First-principles data

Task: estimate the HISS result for anti-B-sesquioxide-type Mg3N2(001) (10.6 Å thick film).
Answer: calculated band gap 1.02 eV
Experimentally, bulk Mg3N2 (anti-bixbyite, Ia-3) has a band gap of 2.8 eV.

Q: What does r²SCAN+D3(BJ) give for Sb substituting for Se (next to 2 Ta and 1 Zr) in Zr2TaSe6 (P-1) (1 in 24)?
A: The substitution energy is 2.00 eV.

Q: What does r²SCAN give for Pb4SnSe5(100) (C2/m, #12) (18.6 Å thick film)?
A: The ionization potential is 4.43 eV.

Task: estimate the r²SCAN result for a Zr_La center in La2InGe2 (P4/mbm, #127) (with 6.25% zirconium).
Answer: density of states within about 0.4 eV of the Fermi level 0.431 states/eV per atom

Task: estimate the PBEsol result for a Zr_Sr center (site 1 of 2) in Sr2IrZn (R3m, #160) (sublattice concentration 1/14).
Answer: density of states within about 0.4 eV of the Fermi level 0.618 states/eV per atom

Task: estimate the MACE-MPA-0 (machine-learned potential) result for PdIn2(111) (Fm-3m, #225) (18.3 Å thick film).
Answer: surface energy 0.61 J/m2

Q: What does r²SCAN give for a F_S center (next to 2 Hf and 1 Sb) in a sheet of HfSbS4 (sublattice concentration 1/24)?
A: The lattice constant a is 3.658 Å, the lattice constant b is 6.545 Å, the height between the outermost atoms is 3.216 Å, the mean distance from the doped site to its 3 nearest neighbours is 2.419 Å and the change in area per atom is 0.223 %.

Q: What does LDA give for the (001) surface of BaTiO3 (C2/c) (11.9 Å film)?
A: The ionization potential is 5.41 eV.

Task: estimate the r²SCAN+SOC result for IrNiGe2 (Pmc21, #26).
Answer: density of states within about 0.4 eV of the Fermi level 0.304 states/eV per atom

Task: estimate the HSE06 result for the (001) surface of K2HgTe2 (C2/m) (8.4 Å film).
Answer: calculated band gap 2.64 eV

Q: What does HSE06 give for a Ca_Ba center (4-fold site) in Ba5SrMg4 (P4/mmm, #123) (sublattice concentration 1/20)?
A: The substitution energy is 0.15 eV.

Task: estimate the r²SCAN+SOC result for BaAg2Zn2(100) (I4/mmm, #139) (7.1 Å thick film).
Answer: calculated band gap 0.00 eV

Task: estimate the LDA result for a nanosheet of Ta3Te2 (I4/mmm, #139) (2 monolayers).
Answer: density of states within about 0.2 eV of the Fermi level 0.472 states/eV per atom

Task: estimate the WC result for Ba2Bi(100) (I4/mmm, #139) (10.4 Å thick film) (remark: doubtful: it includes the strain energy of another functional's geometry).
Answer: surface energy 0.57 J/m2

Task: estimate the MACE-MPA-0 (machine-learned potential) result for Lu4S3O4 (Amm2, #38).
Answer: volume 16.0 Å³/atom

Q: What does r²SCAN+D4 give for Tl3OAt(10-10) (P63/mmc, #194) (12.4 Å thick film)?
A: The ionization potential is 5.18 eV.

Q: What does LDA give for CsTlTaCl6 (P3m1, #156)?
A: The volume is 25.4 Å³/atom.

Task: estimate the r²SCAN+D3(BJ)-ATM result for a Ti_Zr center (15-fold site) in MgZr3N (Cmcm, #63) (sublattice concentration 1/18).
Answer: density of states within about 0.4 eV of the Fermi level 0.609 states/eV per atom

Q: What does PBEsol give for a V_S^× center (2-fold site) in Ge2TeS2 (Cc, #9) (30-atom host supercell)?
A: The calculated widest gap near the Fermi level is 0.856 eV and the calculated gap between filled and empty levels is 0.856 eV.

Task: estimate the HSE06 result for NaNiO2(100) (Pmmn, #59) (11.2 Å thick film).
Answer: magnetic moment 0.38 μB/atom

Q: What does PET-OMAD-S (machine-learned potential) give for Pb2CdHgSn4Se8 (P2/m, #10)?
A: The volume is 25.9 Å³/atom.

Q: What does HSE06 give for CdZn3S2Te2 (P3m1)?
A: The volume is 25.8 Å³/atom.

Q: What does PBEsol give for Rb2LiAlF6 (P-3m1, #164)?
A: The volume is 14.7 Å³/atom.

Q: What does PBEsol give for BaPt4Si4(100) (I4/m, #87) (12.7 Å thick film)?
A: The density of states within about 0.2 eV of the Fermi level is 0.381 states/eV per atom.